transition-state theory with Eckart tunneling on PW6B95-D3(BJ)//ωB97X-D3(BJ) run on gas-phase reaction SiCl(CH3)3 + SiF(OSiH3)3 → SiF(CH3)3 + SiCl(OSiH3)3, second reactant: a molecular model of a fluoride; surface modeled: silica (remark: not checked against measurements) finished: log10 rate constant (cm3 molecule-1 s-1, 100 °C, high-P limit) = -36.7, log10 rate constant (cm3 molecule-1 s-1, 200 °C, high-P limit) = -32.3, log10 rate constant (cm3 molecule-1 s-1, 300 °C, high-P limit) = -29.4, log10 rate constant (cm3 molecule-1 s-1, 400 °C, high-P limit) = -27.3
transition-state theory with Eckart tunneling on PW6B95-D3(BJ)//ωB97X-D3(BJ) run on gas-phase oxidative addition IrCp(CO) + H2O → IrHCp(OH)(CO) (remark: the same calculation in ωB97M-V missed its lab check on rates; needs a change of spin, so may be far slower; overstated, as the saddle lies below the reactants; may be far slower at low pressure; strong spin-orbit coupling is left out) finished: log10 k_HPL (singlet pathway, T = 100 °C, k in cm³/molecule/s) = -11.1, log10 k_HPL (singlet pathway, T = 200 °C, k in cm³/molecule/s) = -11.7, log10 k_HPL (singlet pathway, T = 300 °C, k in cm³/molecule/s) = -12.1, log10 k_HPL (singlet pathway, T = 400 °C, k in cm³/molecule/s) = -12.3
transition-state theory with Eckart tunneling on CCSD(T)//ωB97X-D3(BJ) run on gas-phase reaction Al(CH3)3 + SiH(NH2)3 → AlH(CH3)2 + Si(CH3)(NH2)3, second reactant: a molecular model of a hydride on nitride; surface modeled: silicon nitride (remark: not checked against measurements; the pair has a much lower bound form, so the molecule may stay on the site instead; another of the model's groups binds in the highest saddle, which may lie too low) finished: log10 rate constant (cm3 molecule-1 s-1, 100 °C, high-P limit) = -22.8, log10 rate constant (cm3 molecule-1 s-1, 200 °C, high-P limit) = -21.4, log10 rate constant (cm3 molecule-1 s-1, 300 °C, high-P limit) = -20.5, log10 rate constant (cm3 molecule-1 s-1, 400 °C, high-P limit) = -19.8
transition-state theory with Eckart tunneling on CCSD(T)//ωB97X-D3(BJ) run on the gas-phase insertion SiH4 + SiH2 → Si2H6 (remark: the same calculation in ωB97M-V missed its lab check on rates; part of the path wasn't followed, so the barrier may be higher; overstated, as the saddle lies below the reactants; may be far slower at low pressure) finished: log10 rate constant (cm3 molecule-1 s-1, 100 °C, high-P limit) = -9.4, log10 rate constant (cm3 molecule-1 s-1, 200 °C, high-P limit) = -9.6, log10 rate constant (cm3 molecule-1 s-1, 300 °C, high-P limit) = -9.9, log10 rate constant (cm3 molecule-1 s-1, 400 °C, high-P limit) = -10.1
transition-state theory with Eckart tunneling on r2SCAN-D4//ωB97X-D3(BJ) run on gas-phase protolysis Ti(N(CH3)2)4 + N2H4 → Ti(N(CH3)2)3(NH2NH) + HN(CH3)2 (remark: the same calculation in ωB97M-V missed its lab check on rates) finished: log10 rate constant (cm3 molecule-1 s-1, 100 °C, high-P limit) = -19.3, log10 rate constant (cm3 molecule-1 s-1, 200 °C, high-P limit) = -18.6, log10 rate constant (cm3 molecule-1 s-1, 300 °C, high-P limit) = -18.0, log10 rate constant (cm3 molecule-1 s-1, 400 °C, high-P limit) = -17.5
transition-state theory with Eckart tunneling on CCSD(T)//ωB97X-D3(BJ) run on the gas-phase reaction HF + SiCl(OSiH3)3 → HCl + SiF(OSiH3)3, second reactant: a molecular model of a chloride; surface modeled: silica (remark: not checked against measurements) finished: log10 rate constant (cm3 molecule-1 s-1, 100 °C, high-P limit) = -31.9, log10 rate constant (cm3 molecule-1 s-1, 200 °C, high-P limit) = -28.1, log10 rate constant (cm3 molecule-1 s-1, 300 °C, high-P limit) = -25.7, log10 rate constant (cm3 molecule-1 s-1, 400 °C, high-P limit) = -23.9
transition-state theory with Eckart tunneling on r2SCAN-D4//ωB97X-D3(BJ) run on gas-phase reaction SiCl(CH3)3 + Si(NH2)(OSiH3)3 → Si(CH3)3(NHSi(OSiH3)3) + HCl, second reactant: a molecular model of an amino group on oxide; surface modeled: silicon oxynitride (remark: not checked against measurements) finished: log10 rate constant (cm3 molecule-1 s-1, 100 °C, high-P limit) = -29.5, log10 rate constant (cm3 molecule-1 s-1, 200 °C, high-P limit) = -27.0, log10 rate constant (cm3 molecule-1 s-1, 300 °C, high-P limit) = -25.4, log10 rate constant (cm3 molecule-1 s-1, 400 °C, high-P limit) = -24.2
transition-state theory with Eckart tunneling on PBE0-D3(BJ)//ωB97X-D3(BJ) run on gas-phase silylation ScCp2Cl + SiH4 → Sc(SiH3)Cp2 + HCl (remark: not checked against measurements) finished: log10 rate constant (cm3 molecule-1 s-1, 100 °C, high-P limit) = -35.3, log10 rate constant (cm3 molecule-1 s-1, 200 °C, high-P limit) = -29.9, log10 rate constant (cm3 molecule-1 s-1, 300 °C, high-P limit) = -26.6, log10 rate constant (cm3 molecule-1 s-1, 400 °C, high-P limit) = -24.4
transition-state theory with Eckart tunneling on ωB97M-V//ωB97X-D3(BJ) run on ligand-exchange pathway from PtF6 + AlCl3 to PtClF5 + AlCl2F in the gas phase (remark: not checked against measurements; in ωB97M-V at 300 °C it's limited by collisions, so only an upper bound; overstated, as the saddle lies below the reactants; the pair may be trapped as a complex; strong spin-orbit coupling is left out) finished: log10 rate constant (cm3 molecule-1 s-1, 100 °C, high-P limit) = -9.6, log10 rate constant (cm3 molecule-1 s-1, 200 °C, high-P limit) = -9.6, log10 rate constant (cm3 molecule-1 s-1, 300 °C, high-P limit) = -9.5, log10 rate constant (cm3 molecule-1 s-1, 400 °C, high-P limit) = -9.5
transition-state theory with Eckart tunneling on PBE0-D3(BJ)//ωB97X-D3(BJ) run on the gas-phase reaction SiCl(CH3)3 + cyclo[OSiH2OSiH2OSiH2OSiH2] → Si(CH3)3(OSiH2OSiH2OSiH2OSiH2Cl), second reactant: a molecular model of a siloxane ring of four Si; surface modeled: silica (remark: not checked against measurements) finished: log10 rate constant (cm3 molecule-1 s-1, 100 °C, high-P limit) = -35.9, log10 rate constant (cm3 molecule-1 s-1, 200 °C, high-P limit) = -31.7, log10 rate constant (cm3 molecule-1 s-1, 300 °C, high-P limit) = -28.9, log10 rate constant (cm3 molecule-1 s-1, 400 °C, high-P limit) = -26.9
transition-state theory with Eckart tunneling on PBE0-D3(BJ)//ωB97X-D3(BJ) run on gas-phase oxidative addition CoCp(CO) + NH3 → CoH(NH2)Cp(CO) (remark: the same calculation in ωB97M-V missed its lab check on rates; needs a change of spin, so may be far slower; may be far slower at low pressure) finished: log10 k_HPL (singlet pathway, T = 100 °C, k in cm³/molecule/s) = -29.4, log10 k_HPL (singlet pathway, T = 200 °C, k in cm³/molecule/s) = -26.2, log10 k_HPL (singlet pathway, T = 300 °C, k in cm³/molecule/s) = -24.1, log10 k_HPL (singlet pathway, T = 400 °C, k in cm³/molecule/s) = -22.6
transition-state theory with Eckart tunneling on PW6B95-D3(BJ)//ωB97X-D3(BJ) run on gas-phase silylation Ti(N(CH3)2)3Cp + Si2H6 → Ti(N(CH3)2)2(SiH3)Cp + SiH3N(CH3)2 (remark: not checked against measurements) finished: log10 rate constant (cm3 molecule-1 s-1, 100 °C, high-P limit) = -32.0, log10 rate constant (cm3 molecule-1 s-1, 200 °C, high-P limit) = -29.0, log10 rate constant (cm3 molecule-1 s-1, 300 °C, high-P limit) = -27.0, log10 rate constant (cm3 molecule-1 s-1, 400 °C, high-P limit) = -25.6
transition-state theory with Eckart tunneling on r2SCAN-D4//ωB97X-D3(BJ) run on the gas-phase oxidative addition Rh(CH2CHCH2)(CO) + H2O → RhH(CH2CHCH2)(OH)(CO) (remark: the same calculation in ωB97M-V missed its lab check on rates; may be far slower at low pressure) finished: log10 rate constant (cm3 molecule-1 s-1, 100 °C, high-P limit) = -16.3, log10 rate constant (cm3 molecule-1 s-1, 200 °C, high-P limit) = -15.8, log10 rate constant (cm3 molecule-1 s-1, 300 °C, high-P limit) = -15.4, log10 rate constant (cm3 molecule-1 s-1, 400 °C, high-P limit) = -15.1
transition-state theory with Eckart tunneling on PBE0-D3(BJ)//ωB97X-D3(BJ) run on ligand-exchange pathway from Pt(CH2CHCH2)2 + Zn(C2H5)2 to Pt(CH2CHCH2)(C2H5) + Zn(CH2CHCH2)(C2H5) in the gas phase (remark: not checked against measurements) finished: log10 rate constant (cm3 molecule-1 s-1, 100 °C, high-P limit) = -21.6, log10 rate constant (cm3 molecule-1 s-1, 200 °C, high-P limit) = -19.5, log10 rate constant (cm3 molecule-1 s-1, 300 °C, high-P limit) = -18.8, log10 rate constant (cm3 molecule-1 s-1, 400 °C, high-P limit) = -18.2
transition-state theory with Eckart tunneling on r2SCAN-D4//ωB97X-D3(BJ) run on the gas-phase ligand exchange Ru(EtCp)2 + Al(CH3)3 → Ru(EtCp)(CH3) + Al(EtCp)(CH3)2 (remark: not checked against measurements; in ωB97M-V at 300 °C it's limited by the products' separation, so only an upper bound) finished: log10 rate constant (cm3 molecule-1 s-1, 100 °C, high-P limit) = -48.4, log10 rate constant (cm3 molecule-1 s-1, 200 °C, high-P limit) = -39.7, log10 rate constant (cm3 molecule-1 s-1, 300 °C, high-P limit) = -34.0, log10 rate constant (cm3 molecule-1 s-1, 400 °C, high-P limit) = -30.4
transition-state theory with Eckart tunneling on PW6B95-D3(BJ)//ωB97X-D3(BJ) run on ligand-exchange pathway from AlF3 + Si2H6 to AlHF2 + SiH3SiH2F in the gas phase (remark: not checked against measurements) finished: log10 rate constant (cm3 molecule-1 s-1, 100 °C, high-P limit) = -17.6, log10 rate constant (cm3 molecule-1 s-1, 200 °C, high-P limit) = -16.8, log10 rate constant (cm3 molecule-1 s-1, 300 °C, high-P limit) = -16.2, log10 rate constant (cm3 molecule-1 s-1, 400 °C, high-P limit) = -15.8